Formula  Symmetry  Theory  Remark  Formation energy [eV per atom]
tetragonal CeAsSb  P4/nmm  PBEsol+D3(BJ)  doubtful: it includes the strain energy of another functional's geometry  -0.9
Sc3Au2In  P4/mmm  PET-OMat-S (machine-learned potential)  -  -0.7
MgPbSnS3  P3m1  DFT-r2SCAN  -  -0.9
tetragonal In$_{2}$B$_{2}$PSb$_{3}$  P$\bar{4}$m2  DFT-PBEsol  -  0.3
orthorhombic Hg$_{2}$Ga$_{3}$AlIn$_{2}$  Immm  SevenNet-l3i5 (machine-learned potential)  -  0.0
Zr2AuAl3  R-3m  PET-OMat-S (machine-learned potential)  -  -0.6
hexagonal Sn$_{2}$GeSi  P$\bar{6}$m2  MS2  doubtful: it includes the strain energy of another functional's geometry  0.1
monoclinic Ta$_{3}$HfO$_{8}$  P2/c  DFT-HSE06  doubtful: it includes the strain energy of another functional's geometry  -2.6
Cu3AlS4  I-42m  BLYP  doubtful: it includes the strain energy of another functional's geometry  -0.6
SrY2S4  P2/m  DFT (LDA)  doubtful: it includes the strain energy of another functional's geometry  -2.2
trigonal Hf$_{2}$TaPtS$_{8}$  P3m1  DFT-HSE06  doubtful: it includes the strain energy of another functional's geometry  -1.2
tetragonal CsMg$_{4}$PAs$_{2}$  P4/mmm  OFR2  -  -0.7